First-principles data

## carbon substituting for oxygen near the interface of amorphous HfO₂ on amorphous In₃GaZn₂O₈, depth in a-In₃GaZn₂O₈ = 0.5 Å, relative to interface 1
HSE06 results
remark: one site in one model; one charge is only metastable; the glass itself may hold the carrier; the defect moves or rebonds away from this site; includes a wider rearrangement of the stack; this method missed its lab check
E(+6/+4) − E_V, with E_V of amorphous In₃GaZn₂O₈: 2.89 eV
E(+6/+2) − E_V, with E_V of amorphous In₃GaZn₂O₈: 2.52 eV